Simulation summary

Within GFN1-xTB (tight binding), hexagonal-diamond germanium (ε_biax = +2.4% in the (11-20) plane) is found to have a lowest optical phonon frequency at Γ (imaginary shown as negative) of 52.42 cm^-1.
ε-indium sulphide (ε_biax = -3% in the (11-20) plane) was studied in r2SCAN, where its lowest optical phonon frequency at Γ (imaginary shown as negative) equals 64.17 cm^-1.
Within LDA, InGe2Te3 (P-3m1) is found to have a lowest optical phonon frequency at Γ (imaginary shown as negative) of 53.62 cm^-1.
Within HSE06, tetragonal Mg4PdIn (I422, tetragonal) is found to have a lowest optical phonon frequency at Γ (imaginary shown as negative) of 89.70 cm^-1.
Within HSE06, cubic Ag3SO4F (P-43m, cubic) ([110] axis strained uniaxially by -3%) is found to have a lowest optical phonon frequency at Γ (imaginary shown as negative) of 39.70 cm^-1.
tetragonal Ga2AlN3 (I-4m2, tetragonal) (P = 7.5 GPa) was studied in PBEsol, where its lowest optical phonon frequency at Γ (imaginary shown as negative) equals 175.4 cm^-1, its average lattice thermal conductivity at 300 K equals 141.9 W m⁻¹ K⁻¹, its in-plane (⊥ c) lattice thermal conductivity at 300 K equals 160.6 W m⁻¹ K⁻¹ and its direction-averaged lattice contribution to the thermal conductivity at 300 K with every element isotopically pure equals 157.4 W m⁻¹ K⁻¹.
Within r2SCAN+D3(BJ)-ATM, KI2 (R-3m) is found to have a lowest optical phonon frequency at Γ (imaginary shown as negative) of 21.82 cm^-1, an average high-frequency dielectric constant of 4.260 and an orientationally averaged refractive index in the long-wavelength limit of 2.064.
monoclinic SnPbBe2SeTe3 (Pm, monoclinic) was studied in SevenNet-l3i5 (machine-learned potential), where its lowest optical phonon frequency at Γ (imaginary shown as negative) equals 23.87 cm^-1.
Within HSE06, orthorhombic MgSiO3 (magnesium metasilicate) (Ibam, orthorhombic) is found to have a lowest optical phonon frequency at Γ (imaginary shown as negative) of 29.67 cm^-1.
orthorhombic Hf2V2CN3 (Cmmm, orthorhombic) was studied in PBEsol, where its lowest optical phonon frequency at Γ (imaginary shown as negative) equals 111.4 cm^-1, its electron-phonon coupling strength λ equals 0.613 and its electronic MFP λe (T = 300 K) equals 3.369 nm.
C11b Cr2Al (I4/mmm) was studied in PBEsol, where its lowest optical phonon frequency at Γ (imaginary shown as negative) equals 218.1 cm^-1.
Within PBEsol, orthorhombic Ba2GeSe4 (Ama2, orthorhombic) (ε_biax = -1.6% in the (001) plane) is found to have a lowest optical phonon frequency at Γ (imaginary shown as negative) of 29.40 cm^-1, an average high-frequency dielectric constant of 6.417 and an orientationally averaged refractive index in the long-wavelength limit of 2.533.
TaIrCoNi (I-4m2) (on the lattice of TaIrPtNi) was studied in r2SCAN, where its lowest optical phonon frequency at Γ (imaginary shown as negative) equals 86.35 cm^-1.
Within HSE06, zhangpeishanite (BaFCl) (+2.4% shear deformation between [001] and [110]) is found to have a lowest optical phonon frequency at Γ (imaginary shown as negative) of 79.33 cm^-1.
Within HSE06, tetragonal Sc2S (I4/mmm, tetragonal) is found to have a lowest optical phonon frequency at Γ (imaginary shown as negative) of 124.2 cm^-1.
AgInGa4S4Se4 (P-42m) (+2.25% shear strain between [110] and [001]) was studied in PBEsol, where its lowest optical phonon frequency at Γ (imaginary shown as negative) equals 39.91 cm^-1.
orthorhombic lanthanum indium oxide (Pnma, orthorhombic) ([100] axis strained uniaxially by -1.5%) was studied in r2SCAN, where its lowest optical phonon frequency at Γ (imaginary shown as negative) equals 74.53 cm^-1, its average high-frequency dielectric constant equals 4.472 and its orientationally averaged refractive index in the long-wavelength limit equals 2.115.
Within PBEsol, Mo2Si3C5 (R3m) is found to have a lowest optical phonon frequency at Γ (imaginary shown as negative) of 71.24 cm^-1.
Within PBEsol, tetragonal ordered Hf0.5Ti0.5IrAuGa (P-4m2, tetragonal) is found to have a lowest optical phonon frequency at Γ (imaginary shown as negative) of 57.66 cm^-1, a phonon-limited in-plane resistivity ρab at 300 K of 99.94 μΩ cm, a phonon-limited resistivity along the c axis at 300 K of 231.0 μΩ cm, an electron-phonon coupling strength λ of 0.623 and an electronic MFP λe (T = 300 K) of 3.233 nm.
9R-barium ruthenium trioxide ([0001] axis strained uniaxially by +0.8%) was studied in PBEsol, where its lowest optical phonon frequency at Γ (imaginary shown as negative) equals 53.99 cm^-1.
Cr3Si-type Mo3Sn (ε_biax = -3% in the (001) plane, all other strains zero) was studied in r2SCAN, where its lowest optical phonon frequency at Γ (imaginary shown as negative) equals 113.3 cm^-1.
Within r2SCAN+D3(BJ), KNbSe3 (R-3) is found to have a lowest optical phonon frequency at Γ (imaginary shown as negative) of 51.60 cm^-1.
Within r2SCAN, trigonal BaBiSbO6 (P312, trigonal) is found to have a lowest optical phonon frequency at Γ (imaginary shown as negative) of 88.61 cm^-1, an average high-frequency dielectric constant of 3.631, an orientationally averaged refractive index in the long-wavelength limit of 1.906 and a double refraction (ne − no) of -0.229.
rhombohedral ordered Ge0.5Si2.5C (R3m, rhombohedral) was studied in PBEsol, where its lowest optical phonon frequency at Γ (imaginary shown as negative) equals 50.28 cm^-1.